Calculated properties

low-cristobalite SiO2(101) (single-silanol coverage: 4.9 nm⁻²), band of the Si-O stretch of OH bonded to Hf and Si (one mode per cell) at the reacting site before the step O-HfCl3* + N2H4 → O-HfCl2(NHNH2)* + HCl (earlier: HfCl4 binds at O-H and loses Cl as HCl), 1.6 nm² surface cell / PBEsol / mean length of the stretching bonds 1.685 Å
bare, unpassivated (001) surface of the monoclinic polymorph of HfO2, surface Hf atom (bonded to 6 O, and to O of the adsorbate; 1.2 Å below the adsorbate-free surface's top heavy atom) beside intact adsorbed CoCp(CO)2, adsorbed at an areal density of 0.95/nm² / r2SCAN+rVV10 (remark: the surface is metastable, as it has a lower form; a bond of the surface opens) / shortest bond length Hf-O 1.93 Å / longest bond length Hf-O 2.72 Å / bond length Hf-O (to the adsorbate) 2.23 Å
CH3CH(CH3)OH* → CH3CH(CH3)O* + H* on Ir(111) at a MeCp precoverage of 1.9 nm⁻², supercell area of 1.61 nm² / RPBE//rev-vdW-DF2 (remark: the reactant is unbound in this method, so this means little) / activation barrier from the adsorbed reactant 1.01 eV
amorphous GaZnO_x (Ga/Zn = 1/2), Ga atom (bonded to 4 O; 2.66 Å from the defect) at interstitial H (charge -1; as a hydroxyl; nearest metals Zn at 2.2 Å, Zn at 2.4 Å, Zn at 2.4 Å, Zn at 2.5 Å and Zn at 2.6 Å) / r2SCAN (remark: such values missed their lab check; a learned potential made the glass; metals trap two of the electrons, and in HSE06 such forms are almost never as stable as charge +1; includes a lasting rearrangement of the glass) / quadrupole coupling C_Q of ⁷¹Ga 15.4 MHz / field-gradient asymmetry η 0.44
near-interfacial V_O in an amorphous La2O3/HfO2 bilayer, both layers amorphous, at a depth of 1.3 Å in amorphous HfO2 from interface 1, with 3 Hf and 1 La nearest neighbors / HISS (remark: one site in one model; shallow levels aren't counted; the defect moves or rebonds away from this site; a lower structure may be missing) / stable charge with the Fermi level at the VBM of amorphous La2O3 2 e / stable charge with the Fermi level at the CBM of amorphous La2O3 -2 e
gaseous TiOF, name: fluorooxotitanium / binary-encounter-Bethe (BEB) theory on Hartree-Fock orbitals with an ωB97M-V threshold (remark: not checked against measurements; its ionization threshold is unsure) / total electron-impact ionization cross section at 10 eV 0.0582 Å²
amorphous In-Ga oxide (In:Ga = 1:1), O atom (bonded to 2 In and 1 Ga; 3.45 Å from the defect) at an O vacancy holding one H (charge -1; as H on metal; the missing O was bonded to 1 In and 2 Ga; nearest metals Ga at 2.0 Å, Ga at 2.2 Å, In at 2.3 Å, In at 2.8 Å and In at 3.5 Å) / LAK on r2SCAN geometries (remark: such values missed their lab check; a learned potential made the glass; metals trap two of the electrons, and in HSE06 such forms are almost never as stable as charge +1; includes a lasting rearrangement of the glass) / quadrupole coupling C_Q of ¹⁷O -4.07 MHz
hydroxylated hexagonal La2O3(0001), with 10.0 OH per nm², surface O atom (bonded to H and 2 La; accepting an H bond from O; 0.2 Å above the adsorbate-free surface's top heavy atom) beside the adsorbed product of the step O-Ta(NMe2)4* + H2O → O-Ta(NMe2)3(OH)* + HNMe2 (earlier: Ta(NMe2)5 binds at O-H and loses NMe2 as HNMe2), coverage 0.83 per nm² / r2SCAN on r2SCAN+rVV10 geometries (remark: one of several forms of this termination; the surface is metastable, as it has a lower form; the product may have lower forms; a little less sure, as it converged slowly) / Bader charge of O (with the core hole, counting its charge) -0.83 e
a-In–Ga–Zn–O with cation ratio In:Ga:Zn = 4:1:1, In atom (bonded to 5 O; 3.15 Å from the defect) at an O vacancy holding one H (charge -1; as H on metal; the missing O was bonded to 4 In; nearest metals In at 1.8 Å, In at 2.1 Å, In at 2.5 Å, In at 2.5 Å and Ga at 3.4 Å) / HSE06 on r2SCAN geometries (remark: such values missed their lab check, which had only other elements; a learned potential made the glass; it may ionize in a larger cell; metals trap two of the electrons, and in HSE06 such forms are almost never as stable as charge +1) / quadrupole coupling C_Q of ¹¹⁵In 281 MHz
CuZn [Pm-3m, No. 221], tensile loading in the [100] direction, uniaxial stress state / PBEsol (remark: so low a stress is rough, and there may be a later peak) / true tensile stress (at 1% tensile strain) 0.15 GPa / true tensile stress (at 2.5% tensile strain) 0.47 GPa / true tensile stress (at 3.1% tensile strain) 0.54 GPa / true tensile stress (at 3.8% tensile strain) 0.56 GPa / true tensile stress (at 4.1% tensile strain) 0.55 GPa / true tensile stress (at 4.4% tensile strain) 0.54 GPa
bare In0.5Ga0.5As(110) surface, surface In atom (bonded to 3 As, and to 2 O of the adsorbate; 2.4 Å below the adsorbate-free surface's top heavy atom) beside intact adsorbed RuO4, adsorbed at an areal density of 0.69/nm² / r2SCAN+rVV10 (remark: the alloy is an ordered stand-in; a bond of the surface opens) / shortest bond length In-As 2.60 Å / longest bond length In-As 2.65 Å / shortest bond length In-O (to the adsorbate) 2.18 Å / longest bond length In-O (to the adsorbate) 2.30 Å
lone Co adatom at a square-microfaceted A step on Ag(111) / transition-state theory on r2SCAN+rVV10 (remark: this method missed its lab check on barriers) / rate per path of hopping along the step's foot (25 °C) 990000 s⁻¹ / rate per path of hopping along the step's foot (100 °C) 2.1e+07 s⁻¹ / rate per path of hopping along the step's foot (250 °C) 6.8e+08 s⁻¹ / rate per path of hopping along the step's foot (400 °C) 4.7e+09 s⁻¹
4H-silicon carbide, Be(Si)-H(i) complex, 4H polytype, charge 0, spin 1/2, on the quasi-cubic site of Si, about C1 symmetry, nucleus: C with 4 Si at 1.89 to 1.92 Å, 3.03 Å from the atom with the most spin / DD-PBE0 on HSE06 geometries / isotropic ¹³C hyperfine coupling a 5.71 MHz / axial ¹³C hyperfine coupling b (A∥ = a + 2b) 7.76 MHz / net spin on the atom (in its Voronoi cell) 0.069 electrons
β-Si3N4(0001) surface terminated with 6.0 NH2 and 6.0 NH per nm², band of the antisymmetric N-H stretch of weakly hydrogen-bonded NH2 bonded to Hf and Si (mixed with the N-H stretch of weakly hydrogen-bonded NH bonded to two Si; one mode per cell) at the reacting site after the step N-H* + Hf(NMe2)4 → N-Hf(NMe2)3* + HNMe2, 1.5 nm² surface cell / PBEsol (remark: such values missed their lab check in r2SCAN+rVV10; the product may have lower forms) / harmonic wavenumber 3433 cm-1
tantalum [Im-3m, No. 229], interstitial Zn diffusion / RPBE on r2SCAN geometries (remark: not checked against measurements) / solution energy at the highest saddle (against bulk Zn) 4.07 eV
SrO-terminated, hydroxylated and reconstructed tetragonal SrTiO3(001) surface with two-Sr-bridging OH and lattice OH, after uptake of 6.6 HCl per nm², reaction HCl(g) → HCl(surface, split or whole), 1.21 nm² supercell / (RPA+rSE)@PBEsol//r2SCAN+rVV10 (remark: not checked against measurements; a rebuilt layer, which a real surface needn't reach; rSE may overbind here) / mean reaction energy (from zero up to this coverage) -1.56 eV
tantalum nitride [P-62m, No. 189], interstitial Ar diffusion, kick-out path with Ar replacing lattice N, fastest axis [001] / r2SCAN + harmonic transition-state theory (remark: not checked against measurements; the small cell strains the interstitial, raising its energy; the small cell strains the saddle, raising its energy; one saddle of the network is mostly a move of host atoms, with an assumed prefactor; a lower path may have been missed; most of the impurity would be trapped at vacancies, so a measured diffusivity would be lower) / log10 of the diffusivity in m²/s (100 °C) -50.3 / log10 of the diffusivity in m²/s (400 °C) -30.4 / log10 of the diffusivity in m²/s (800 °C) -21.1 / activation energy of diffusion (Arrhenius slope at 400 °C) 3.32 eV / log10 of the diffusion prefactor D0 in m²/s (400 °C) -5.5
wurtzite ZnO [P63mc], Cu on Zn's site, charge +1, 2 unpaired electrons, no free-carrier scattering, 1e20 defects/cm³, 300 K, relaxation-time approximation / HSE06 (partly with r2SCAN force constants) + T-matrix and Boltzmann transport (remark: the same calculation in r2SCAN missed its lab check on dopants that give free carriers; the defect's scattering is probably a little low; leaves out scattering by the defect's spin or reorientation; the change in the bonds probably reaches beyond the atoms calculated; from a small supercell, whose images affect the defect strongly) / phonon frequency (below which 50% of the heat is carried) 2.1 THz / phonon mean free path (below which 50% of the heat is carried) 98 nm
amorphous SiO2 with one OH group to six Si (modelled as Si36O75H6), one Cl2 molecule, at one cell's lowest site, centred 2.83 Å from the nearest atom of the undisturbed glass, closest contact Cl to O 2.58 Å / r2SCAN on r2SCAN+rVV10 geometries (remark: not checked against measurements; the glass is a bond-switching model) / solution energy (from the free gas, negative if bound) -0.01 eV
the aqueous cleavage of the Si-N bond of Si(OH)3-NHSiH3 (a cluster model of silicon nitride) by HF, 6 further explicit waters, etchant at 1 mol/L, associative path / PBE0-D3(BJ)/SMD//B3LYP-D4 (remark: this method missed its lab check) / Gibbs energy of the reactant complex relative to the separated reactants (25 °C) 11.6 kJ/mol / Gibbs energy of the first transition state relative to the separated reactants (Si-F forms, 25 °C) 52.8 kJ/mol / Gibbs energy of the intermediate relative to the separated reactants (adduct, 25 °C) -4.7 kJ/mol / Gibbs energy of the second transition state relative to the separated reactants (Si-N breaks, 25 °C) 1.3 kJ/mol / Gibbs energy of the product complex relative to the separated reactants (25 °C) -31.9 kJ/mol
Si vacancy near the SiO2/Si0.75Ge0.25(110) interface (Si0.75Ge0.25 strained to Si), 4.7 Å from interface 1 on the Si0.75Ge0.25 side, at a site with 1 Ge and 3 Si nearest neighbours / r2SCAN (remark: one site in one model; the same calculation in HSE06 missed its lab check) / effective correlation energy U (charge 0) 0.85 eV / effective correlation energy U (charge -1) 0.25 eV / effective correlation energy U (charge -2) 0.44 eV
hafnium silicate [I41/amd, No. 141], point defect Ce(Hf) / HSE06 (remark: not checked against measurements) / zero phonon line (hole capture at charge -1) 3.89 eV / relaxation energy (hole capture at charge -1) 0.99 eV / mean phonon energy (hole capture at charge -1) 89 meV / lower bound on the Huang Rhys factor (hole capture at charge -1) 11.2 / classical barrier to nonradiative capture (hole capture at charge -1) 2.11 eV / emission peak if radiative (hole capture at charge -1) 2.89 eV
P on Si's site with added H near the interface of Si3N4 on Si(001), 9.3 Å into the Si from interface 1 / HISS (remark: one site in one model; the passivant doesn't stay bonded at the defect; the same calculation in HSE06 missed its lab check) / transition level above valence band of Si (+2/+1) 0.44 eV
α-bismuth selenide, point defect P(i) / DD-RSH-CAM (remark: a lower state may be missing; spin-orbit coupling matters here, and is left out; a charge may not be stable; this method missed its lab check) / transition level above valence band (+1/-1) 0.66 eV / transition level below conduction band (+1/-1) 0.09 eV
InGaZnO4 (R3m) with P on 11.1% of the Zn sites (1.4×10²¹ cm⁻³), crystal with Ga and Zn in separate layers, periodic array of neutral dopants, at the undoped r2SCAN lattice, site symmetry m, no spin-orbit coupling / TASK on r2SCAN geometries (remark: not checked against measurements; the host is distorted throughout the cell; another form is close in energy, and other methods may prefer it) / shift of the conduction band edge on doping (aligned at the host's cores) 0.155 eV / spectral weight kept by the conduction band edge 76 % / share of the conduction band edge on P 6.5 %
θ-Al2O3 [C2/m], vacancy of O next to a vacancy of O, charge -1, spin 1/2, on the O site with 3 Al at a mean 1.83 Å and the O site with 3 Al at a mean 1.79 Å, about C1 symmetry, nucleus: O with 3 Al at 1.79 to 1.87 Å, 4.2 Å from the atom with the most spin / HSE06 / principal ¹⁷O hyperfine value (smallest in size) -35.3 MHz / principal ¹⁷O hyperfine value (middle in size) -35.8 MHz / principal ¹⁷O hyperfine value (largest in size) -44.3 MHz / core-polarization part of the isotropic ¹⁷O hyperfine coupling 1.39 MHz
Al(N(CH3)2)3 adsorbed on Al-terminated θ-CuAl2(001) precovered with 2.2 hfac per nm², 1.83 nm² cell, hfac: hexafluoroacetylacetonate / RPBE//rev-vdW-DF2 (remark: the same calculation in rev-vdW-DF2 missed its lab check on clean surfaces; the surface itself rearranges; the layer rearranges into a higher form than its reference, and a lower one may exist; the layer has a lower arrangement that the search missed; the search may have missed a lower arrangement of the layer; it binds differently on the clean surface) / change in adsorption energy from the clean surface (positive if weaker) 2.70 eV
NbN [P-6m2], Os on Nb's site / PBEsol on r2SCAN geometries (remark: not checked against measurements) / solution energy (against bulk Os and bulk Nb) 4.52 eV
cubic diamond (carbon), Al(C)-V(C) complex, charge -2, spin 1/2, about C2h symmetry, nucleus: C with 4 C at 1.53 to 1.55 Å, 2.45 Å from the atom with the most spin, mean of 4 alike / r2SCAN on HSE06 geometries / net spin on the atom (in its Voronoi cell) 0.012 electrons
bixbyite indium oxide [Ia-3, No. 206], point defect Li(In), In site (C2), charge +1, total moment 1 μB / r2SCAN (remark: rough, as an atom is too loosely held to be harmonic) / stretching force constant between Li and O (the 2 nearest O) 1.2 eV/Å² / stretching force constant between Li and O (the 3rd to 4th nearest O) -0.3 eV/Å² / stretching force constant between Li and O (the 5th to 6th nearest O) 0.4 eV/Å²
HfO2 in the tetragonal P42/nmc phase with 6.25% barium and 6.25% tungsten substitution on the cation sublattice, relaxed lattice parameters and positions (zero stress), one Hf28Ba2W2O64 SQS, no configurational averaging / HSE06 (remark: not checked against measurements; the tetragonal cell is distorted, and is tetragonal only on average) / shortest edge of the pseudocubic cell 5.133 Å / middle edge of the pseudocubic cell 5.148 Å / longest edge of the pseudocubic cell 5.224 Å
YAG garnet, point defect Pb(Y) / HSE06 / distance from the Pb atom to its nearest neighbour, O (charge +1) 2.22 Å / displacement of the Pb atom from the lattice site (charge +1) 0.00 Å / distance from the Pb atom to its nearest neighbour, O (charge 0) 2.35 Å / displacement of the Pb atom from the lattice site (charge 0) 0.00 Å